Ge3As2Se6 [R-3m, no. 166], free holes by r2SCAN with spin–orbit coupling (remark: The undoped crystal's own electrons and holes change the coefficient by 10 μV/K or more up to 10¹⁹ per cm³ at 600 K and up to 10²⁰ at 900 K, and the second set's often at heavier doping and lower temperature too. Those values hang on the gap, and on giving electrons and holes the same relaxation time. r2SCAN usually makes a gap too narrow. HSE06 gives these bands a gap of 0.54 eV) -> highest power factor over relaxation time (with a coefficient of at least 100 microvolt per K, 300 K) 8.6 ×10¹⁰ W/(m K² s)
H-type La2Si2O7 [P-1], holes by r2SCAN with spin–orbit coupling (remark: The holes are so heavy that they may hop rather than move in bands, which the calculation assumes) -> highest power factor over relaxation time (900 K) 3.4 ×10¹⁰ W/(m K² s)
CsSmS2 [R-3m], holes by r2SCAN with spin–orbit coupling -> highest power factor over relaxation time (with a coefficient of at least 100 microvolt per K, 300 K) 9.1 ×10¹⁰ W/(m K² s)
YInO3 [P63cm], holes by r2SCAN with spin–orbit coupling -> highest power factor over relaxation time (600 K) 40 ×10¹⁰ W/(m K² s), highest power factor over relaxation time (900 K) 42 ×10¹⁰ W/(m K² s)
LiNa3P2O7 [C2221, no. 20], free holes by HSE06 with spin–orbit coupling (remark: The holes are so heavy that they may hop rather than move in bands, which the calculation assumes) -> highest power factor over relaxation time (300 K) 6.9 ×10¹⁰ W/(m K² s)
Ba4Zr3O10 [I4/mmm], electrons by r2SCAN with spin–orbit coupling -> highest power factor over relaxation time (with a coefficient of at least 100 microvolt per K, 300 K) 6.2 ×10¹⁰ W/(m K² s)
CuP10 [P-1, no. 2], n-type carriers by r2SCAN with spin–orbit coupling (remark: The undoped crystal's own electrons and holes change the coefficient by 10 μV/K or more up to 10¹⁸ per cm³ at 900 K, and the second set's often at heavier doping and lower temperature too. Those values hang on the gap, and on giving electrons and holes the same relaxation time. r2SCAN usually makes a gap too narrow. HSE06 gives these bands a gap of 1.67 eV) -> highest power factor over relaxation time (900 K) 26 ×10¹⁰ W/(m K² s)
ZnGeAs2 [P-4m2, no. 115], n-type carriers by HSE06 with spin–orbit coupling -> highest power factor over relaxation time (with a coefficient of at least 100 microvolt per K, 900 K) 21 ×10¹⁰ W/(m K² s)
RbSb2PO12S2 [P-1, no. 2], free holes by r2SCAN with spin–orbit coupling -> highest power factor over relaxation time (600 K) 11 ×10¹⁰ W/(m K² s), highest power factor over relaxation time (900 K) 12 ×10¹⁰ W/(m K² s)
beta-GaS [P63/mmc], holes by r2SCAN with spin–orbit coupling -> highest power factor over relaxation time (900 K) 30 ×10¹⁰ W/(m K² s)
LuTa3O9 [P21/m], holes by r2SCAN with spin–orbit coupling -> highest power factor over relaxation time (300 K) 27 ×10¹⁰ W/(m K² s)
GaBe2CuS4 [I-42m, no. 121], n-type carriers by HSE06 with spin–orbit coupling -> highest power factor over relaxation time (with a coefficient of at least 100 microvolt per K, 300 K) 11 ×10¹⁰ W/(m K² s)
Hf5Ba6S16 [I4/mmm, no. 139], free holes by r2SCAN with spin–orbit coupling (remark: The undoped crystal's own electrons and holes change the coefficient by 10 μV/K or more up to 10¹⁹ per cm³ at 900 K, and the second set's often at heavier doping and lower temperature too. Those values, of which some even have their sign reversed, hang on the gap, and on giving electrons and holes the same relaxation time. r2SCAN usually makes a gap too narrow. HSE06 gives these bands a gap of 1.32 eV) -> highest power factor over relaxation time (300 K) 14 ×10¹⁰ W/(m K² s), highest power factor over relaxation time (600 K) 26 ×10¹⁰ W/(m K² s), highest power factor over relaxation time (900 K) 39 ×10¹⁰ W/(m K² s)
Mo2WTe2Se4 [P3m1, no. 156], n-type carriers by r2SCAN with spin–orbit coupling (remark: The undoped crystal's own electrons and holes change the coefficient by 10 μV/K or more up to 10¹⁸ per cm³ at 600 K and up to 10¹⁹ at 900 K, and the second set's often at heavier doping and lower temperature too. Those values hang on the gap, and on giving electrons and holes the same relaxation time. r2SCAN usually makes a gap too narrow. HSE06 gives these bands a gap of 0.69 eV) -> highest power factor over relaxation time (with a coefficient of at least 100 microvolt per K, 300 K) 5.2 ×10¹⁰ W/(m K² s), highest power factor over relaxation time (with a coefficient of at least 100 microvolt per K, 600 K) 16 ×10¹⁰ W/(m K² s)
Ba3BO3P [P63/mmc, no. 194], n-type carriers by r2SCAN with spin–orbit coupling -> highest power factor over relaxation time (900 K) 39 ×10¹⁰ W/(m K² s)
full-Heusler AlNbFe2, free holes by HSE06 with spin–orbit coupling -> highest power factor over relaxation time (300 K) 9.2 ×10¹⁰ W/(m K² s), highest power factor over relaxation time (600 K) 35 ×10¹⁰ W/(m K² s), highest power factor over relaxation time (900 K) 71 ×10¹⁰ W/(m K² s)
K4CdBr6 [R-3c], holes by HSE06 with spin–orbit coupling (remark: The holes are so heavy that they may hop rather than move in bands, which the calculation assumes) -> highest power factor over relaxation time (600 K) 9.9 ×10¹⁰ W/(m K² s), highest power factor over relaxation time (900 K) 10 ×10¹⁰ W/(m K² s)
ScTlS2 [P63/mmc, no. 194], free holes by HSE06 with spin–orbit coupling -> highest power factor over relaxation time (900 K) 16 ×10¹⁰ W/(m K² s)
olivine-type MgCaGeO4, free holes by r2SCAN with spin–orbit coupling -> highest power factor over relaxation time (300 K) 13 ×10¹⁰ W/(m K² s), highest power factor over relaxation time (600 K) 18 ×10¹⁰ W/(m K² s), highest power factor over relaxation time (900 K) 19 ×10¹⁰ W/(m K² s)
TaO2 [I41/a, no. 88], n-type carriers by r2SCAN with spin–orbit coupling (remark: The undoped crystal's own electrons and holes change the coefficient by 10 μV/K or more up to 10¹⁹ per cm³ at 600 K and up to 10²⁰ at 900 K, and the second set's often at heavier doping and lower temperature too. Those values hang on the gap, and on giving electrons and holes the same relaxation time. r2SCAN usually makes a gap too narrow. HSE06 gives these bands a gap of 1.32 eV) -> highest power factor over relaxation time (300 K) 21 ×10¹⁰ W/(m K² s), highest power factor over relaxation time (600 K) 40 ×10¹⁰ W/(m K² s), highest power factor over relaxation time (900 K) 46 ×10¹⁰ W/(m K² s)
Bi2Ca2Sr2O [I4/mmm, no. 139], n-type carriers by HSE06 with spin–orbit coupling -> highest power factor over relaxation time (600 K) 6.7 ×10¹⁰ W/(m K² s)
Cs3OCl [Pnma], electrons by HSE06 with spin–orbit coupling -> highest power factor over relaxation time (900 K) 14 ×10¹⁰ W/(m K² s)
BaWO4 [P21/c], holes by HSE06 with spin–orbit coupling (remark: The holes are so heavy that they may hop rather than move in bands, which the calculation assumes) -> highest power factor over relaxation time (600 K) 5.1 ×10¹⁰ W/(m K² s), highest power factor over relaxation time (900 K) 5.3 ×10¹⁰ W/(m K² s)
C2H8NNaO6P2 [P-1, no. 2], free holes by HSE06 with spin–orbit coupling -> highest power factor over relaxation time (900 K) 15 ×10¹⁰ W/(m K² s)
ZnGeAsP [R3m, no. 160], n-type carriers by HSE06 with spin–orbit coupling -> highest power factor over relaxation time (300 K) 9.0 ×10¹⁰ W/(m K² s), highest power factor over relaxation time (600 K) 30 ×10¹⁰ W/(m K² s), highest power factor over relaxation time (900 K) 58 ×10¹⁰ W/(m K² s)
double perovskite BiYBa2O6 [Fm-3m, no. 225], free holes by HSE06 with spin–orbit coupling -> highest power factor over relaxation time (300 K) 41 ×10¹⁰ W/(m K² s), highest power factor over relaxation time (600 K) 74 ×10¹⁰ W/(m K² s), highest power factor over relaxation time (900 K) 90 ×10¹⁰ W/(m K² s)
GaMgAgF6 [P-31c, no. 163], free holes by HSE06 with spin–orbit coupling (remark: The holes are so heavy that they may hop rather than move in bands, which the calculation assumes) -> highest power factor over relaxation time (300 K) 20 ×10¹⁰ W/(m K² s)
SnCa2O4 [Cmce, no. 64], free holes by HSE06 with spin–orbit coupling -> highest power factor over relaxation time (300 K) 21 ×10¹⁰ W/(m K² s), highest power factor over relaxation time (600 K) 35 ×10¹⁰ W/(m K² s), highest power factor over relaxation time (900 K) 40 ×10¹⁰ W/(m K² s)
ordered W0.5Mo0.5S2 [P-3m1, no. 164], n-type carriers by HSE06 with spin–orbit coupling -> highest power factor over relaxation time (300 K) 13 ×10¹⁰ W/(m K² s), highest power factor over relaxation time (600 K) 35 ×10¹⁰ W/(m K² s), highest power factor over relaxation time (900 K) 56 ×10¹⁰ W/(m K² s)
WY2O6 [P2/c, no. 13], n-type carriers by HSE06 with spin–orbit coupling (remark: The electrons are so heavy that they may hop rather than move in bands, which the calculation assumes) -> highest power factor over relaxation time (900 K) 10 ×10¹⁰ W/(m K² s)
AuCaP [P63/mmc, no. 194], n-type carriers by HSE06 with spin–orbit coupling -> highest power factor over relaxation time (with a coefficient of at least 100 microvolt per K, 300 K) 11 ×10¹⁰ W/(m K² s)
VMgBiO5 [P21/c, no. 14], n-type carriers by r2SCAN with spin–orbit coupling (remark: The electrons are so heavy that they may hop rather than move in bands, which the calculation assumes) -> highest power factor over relaxation time (900 K) 9.8 ×10¹⁰ W/(m K² s)